{"formula": "HfSiS", "sg": "P4/nmm", "case": "element: Si", "xc": "a learned potential, harmonic, on a structure that the potential relaxed and DFT didn't", "lowest zone-center optical phonon frequency (MLIP, imaginary shown as negative) [cm-1]": 105, "MLIP highest zone-center phonon frequency without the non-analytical correction [cm-1]": 355, "phonon ω_min over cell-doubling q (ML potential, < 0 if imaginary) [cm-1]": 64, "largest imaginary phonon frequency from a machine-learning potential (given as negative, 0 if none) [cm-1]": 0, "upper limit of the phonon spectrum predicted by an ML potential [cm-1]": 417, "MLIP-predicted mean phonon wavenumber [cm-1]": 251}